rev-vdW-DF2 gives an ordered monolayer of the thiol C7H8S (R-SH → RS* + H*, R = benzyl, H* on a surface anion) on pristine (10-10) face of GaN (Γ = 2.43 molecules nm⁻², 2/cell) a number of adsorbate–surface bonds averaged over the molecules of 1 per molecule and a mean d(S_mol–Ga_surf) of 2.27 Å.